First-principles data

Compound & Case & Theory & Backward pull on the H atom 2.19 fs into the trajectory [eV/Å] & Backward pull on the H atom 4.73 fs into the trajectory [eV/Å] & Backward pull on the H atom 7.45 fs into the trajectory [eV/Å] & Backward pull on the H atom 12.22 fs into the trajectory [eV/Å] & Backward pull on the H atom 19.29 fs into the trajectory [eV/Å] \\
\hline
clean Mo(110) surface after addition of 7.2 H/nm² & recoil ejection of H from the surface, 3.318 eV primary knock-on atom H in the topmost position, 3 H–Mo bonds to the slab, directed along the normal toward vacuum, 0.84 nm² cell, 0 K, one simulation & r2SCAN molecular dynamics & 1.67 & 2.00 & 1.77 & 0.65 & 0.26 \\